Simulation summary

Formula, Space group, System, Theory, Strain energy [meV atom⁻¹], Uniaxial normal stress (compression negative) [GPa]
Ge5Si, "Imm2, No. 44", -2% [100] uniaxial strain, PET-MAD-S 1.6 (machine-learned potential), 3.140, -2.276